Simulation summary

Formula  Symmetry  System  Theory  Remark  Result
W-Pd compound WPd12  Im-3  (001) surface, 3.7 Å film  r²SCAN  -  mean nearest-neighbour distance 2.570 Å; film thickness measured between the outermost atomic centers 2.680 Å; closest atom–atom distance 2.550 Å
Y-Ag-Al compound YAg2Al  Fm-3m  (110) surface, 4.8 Å film  r²SCAN  -  mean nearest-neighbour distance 2.787 Å; film thickness measured between the outermost atomic centers 2.770 Å; closest atom–atom distance 2.739 Å
CoSbS3  C2/m  freestanding sheet, 2 layers  r²SCAN+rVV10  -  mean nearest-neighbour distance 2.316 Å; thickness t measured between outermost atomic centres 9.159 Å; mean interlayer distance 6.150 Å
Hg3S2Te  Cc  (010) surface, 13.0 Å film  r²SCAN  -  mean nearest-neighbour distance 2.566 Å; film thickness measured between the outermost atomic centers 11.49 Å; closest atom–atom distance 2.495 Å
Mg3La2Co2  C2/m  (100) surface, 14.9 Å film  r²SCAN  -  mean nearest-neighbour distance 2.673 Å; film thickness measured between the outermost atomic centers 13.40 Å; closest atom–atom distance 2.228 Å
NdRu2P2 (neodymium ruthenium phosphide)  I4/mmm  (100) surface, 4.0 Å film  GGA-PBEsol  not the ground state  mean nearest-neighbour distance 2.387 Å; film thickness measured between the outermost atomic centers 2.011 Å; closest atom–atom distance 2.256 Å
NbCoGe (niobium cobalt germanide)  Pnma  (010) surface, 3.7 Å film  r²SCAN  -  mean nearest-neighbour distance 2.404 Å; film thickness measured between the outermost atomic centers 2.749 Å; closest atom–atom distance 2.396 Å
VTaC2  C2/m  (100) surface, 6.5 Å film  r²SCAN  -  mean nearest-neighbour distance 2.070 Å; film thickness measured between the outermost atomic centers 4.476 Å; closest atom–atom distance 1.962 Å
TeAsCl  P3m1  freestanding sheet, 1 layer  r²SCAN+D3(BJ)  -  mean nearest-neighbour distance 2.736 Å; thickness t measured between outermost atomic centres 3.148 Å; lattice parameter a 3.890 Å
Sr4Sb2O  I4mm  (100) surface, 9.9 Å film  r²SCAN  -  mean nearest-neighbour distance 2.797 Å; film thickness measured between the outermost atomic centers 7.862 Å; closest atom–atom distance 2.458 Å
In2Sb2Se3Te3  C2/m  sheet, 2 layers  r²SCAN+D3(BJ)  -  mean nearest-neighbour distance 2.751 Å; thickness t measured between outermost atomic centres 18.05 Å; mean interlayer distance 10.13 Å
SnGe4S3Te2  R3m  (11-20) surface, 6.0 Å film  GGA-PBEsol  -  mean nearest-neighbour distance 2.486 Å; film thickness measured between the outermost atomic centers 4.293 Å; closest atom–atom distance 2.208 Å
Co-Au-Sn compound Co3AuSn2  P-3m1  (10-10) surface, 3.7 Å film  r²SCAN  -  mean nearest-neighbour distance 2.510 Å; film thickness measured between the outermost atomic centers 3.305 Å; closest atom–atom distance 2.377 Å
In4AlAs3Sb2  Cm  (010) surface, 4.4 Å film  r²SCAN  -  mean nearest-neighbour distance 2.570 Å; film thickness measured between the outermost atomic centers 3.257 Å; closest atom–atom distance 2.393 Å
beta-TiCu4  -  (100) surface, 4.5 Å film  r²SCAN  -  mean nearest-neighbour distance 2.467 Å; film thickness measured between the outermost atomic centers 3.052 Å; closest atom–atom distance 2.442 Å
CsLiI2 (cesium lithium iodide)  P4/nmm  (001) surface, 10.5 Å film  HSE  -  mean nearest-neighbour distance 3.091 Å; film thickness measured between the outermost atomic centers 7.315 Å; closest atom–atom distance 2.693 Å